Computed values

The initial uptake of HfCl4 after the inhibitor acetic acid (100 Pa; a full layer wherever it stays) on clean Cu(111) vs. AlN(0001) with 75% of the top-layer Al atoms capped by NH2 and the other 25% by NH3 (at 10 Pa precursor) was studied in transition-state theory on optB88-vdW//r²SCAN+rVV10 (no better than guessing on published processes) (remark: r2SCAN+rVV10 missed its lab check on sticking probabilities; first steps on ideal surfaces, not a film's selectivity; the limits are for a further step that takes 1 s or no time; this approach missed its lab check on selectivity; uptake on Cu(111) is rough), where its lower limit of log10 of the uptake rate on Cu(111) over that on AlN (350 °C) equals -0.7 and its upper limit of log10 of the uptake rate on Cu(111) over that on AlN (350 °C) equals 0.9.